Computed values

[DFT (PBEsol)] Zr2GaSb3 [P-4m2]: density of states within about 0.2 eV of the Fermi level = 0.361 states/eV per atom
[DFT (LDA)] Zn2PS4 [I-42m]: density of states within about 0.2 eV of the Fermi level = 0.481 states/eV per atom
[DFT (PBEsol)] Na2SrPbI6 [R3] (remark: doubtful): electron effective mass = 1.18 m_e
[hybrid DFT (HSE06)] HfPt2Cu [I4/mmm, no. 139]: elastic Debye temperature = 300.8 K
[hybrid DFT (HSE06)] Ti2LiSb3 [P-4m2, no. 115], lattice parameters set to Ti2ZnSb3 values: calculated band gap = 0.0 eV
[TM] Ge4SnSe3Te2 [R3m, no. 160]: calculated band gap = 0.4 eV
[WC] Sr2Sn [Fm-3m]: hole mass (harmonic mean over directions) = 0.450 m_e, shear modulus (Hill average) = 16.33 GPa, Young's modulus (Hill average) = 40.72 GPa, elastic constant C11 = 55.18 GPa, elastic constant C12 = 12.63 GPa
[DFT (r2SCAN)] beta-tin Ge: density of states within about 0.4 eV of the Fermi level = 0.394 states/eV per atom, highest zone-centre vibration of the computed cell = 201.3 cm⁻¹
[MS1] SrMgZn4 [P6/mmm, no. 191]: formation energy = -0.2 eV/atom
[DFT (PBEsol)] SrGa3 [R-3m, no. 166]: resistivity at 300 K = 35 μΩ cm
[Stillinger-Weber (force field)] ordered Cd0.25Zn0.75Se [R3m, no. 160]: volume = 24 Å³/atom
[DFT (r2SCAN)] MgNiPtZn [F-43m, no. 216], lattice parameters set to MgIrPtZn values (remark: doubtful: the cells may be in different spin or electronic states, so their differences needn't come from the stated change): density of states within about 0.2 eV of the Fermi level = 0.330 states/eV per atom, mean Fermi velocity = 6.953 10⁵ m/s, Drude plasma energy (mean over directions) = 6.171 eV, resistivity times mean free path, ρλ (mean over directions) = 11.84 10⁻¹⁶ Ω m²
[PET-OMAD-S (machine-learned potential)] InAl5As3P3 [P3m1, no. 156], (0001) in-plane biaxial strain of -3%, no out-of-plane cell relaxation: energy relative to the unstrained cell = 23.45 meV/atom, mean in-plane stress, positive in tension = -5.954 GPa
[DFT (r2SCAN)] PtCuAgZn [P4mm]: calculated band gap = 0.0 eV
[hybrid DFT (HSE06)] GaAlB2N4 [R3m, no. 160], -1% (0001) biaxial strain: calculated band gap = 3.9 eV
[rVV10] Ti2SSeTe2 [P3m1] (remark: without LO-TO splitting): highest zone-center phonon = 320 cm-1